## O-precovered Mo(110) (10.7 O per nm²) with adsorbed MoO2Br, slab area 1.12 × 10⁻¹⁴ cm² per cell
rev-vdW-DF2 results
remark: the layer rearranges into a higher form than its reference, and a lower one may exist; the layer has a lower arrangement that the search missed
nearest-neighbour distance from adsorbate Mo to surface Mo: 2.59 angstrom
d_min(O–Mo), adsorbate O to surface Mo: 2.04 angstrom
Mo–Br bond distance in the adsorbate: 2.38 angstrom
longest Mo-O bond length in the adsorbate: 1.98 angstrom